Calculated properties

an O vacancy with added H near the interface of SiO2 on the polar faces of GaN, 5.8 Å into the amorphous SiO2 from interface 1, the Ga face, (0001), of GaN against SiO2
functional: TASK
remark: one site in one model; the passivant doesn't stay bonded at the defect; the defect moves or rebonds away from this site; the same calculation in HSE06 missed its lab check
transition level above valence band of GaN (+3/+1): 1.44 eV

Ga-on-Al substitution close to the Al2O3/GaN(0001) heterointerface, 4.8 Å into amorphous Al2O3 from interface 1 (Ga face, (0001), of GaN), site bonded to 4 O
functional: HISS
remark: one site in one model; the same calculation in HSE06 missed its lab check
transition level above valence band of GaN (0/-2): 3.94 eV

an N vacancy with added O near the interface of Si3N4 on the polar faces of GaN, 1.5 Å into the amorphous Si3N4 from interface 1, the Ga face, (0001), of GaN against Si3N4
functional: HSE06
remark: one site in one model; a metastable level; the defect moves or rebonds away from this site; this method missed its lab check
transition level above valence band of GaN (+1/0): 3.17 eV

gallium vacancy in the vicinity of the interface between a pseudomorphic Al0.25Ga0.75N layer and GaN(0001), 1.6 Å into the GaN from interface 2 (N-face (000-1) GaN against Al0.25Ga0.75N), site bonded to 4 N
functional: HSE06
remark: one site in one model; a metastable level; the defect moves or rebonds away from this site; a broken-symmetry spin state; this method missed its lab check
transition level above valence band of GaN (+2/+1): 0.89 eV
transition level below conduction band of GaN (+2/+1): 2.32 eV
transition level above valence band of Al0.25Ga0.75N (+2/+1): 1.09 eV
transition level below conduction band of Al0.25Ga0.75N (+2/+1): 2.63 eV